First-principles data

| compound | case | theory | remark | infrared intensity (per cell, field normal to the surface) [km/mol] |
|---|---|---|---|---|
| Si(001)-2×1 with all other surface sites capped by H | band of the Ge-H stretch of GeH2 bonded to two Si (the lower in wavenumber of 2 such; one mode per cell) at the reacting site before the step Cl* + H* → HCl(g) (with one atom from each of two neighbouring top atoms that aren't dimerised (GeH-Cl and GeH-H); each site atom also has an outer H), cell area 2.4 nm² | DFT (PBEsol) | not checked against measurements | 4.4 |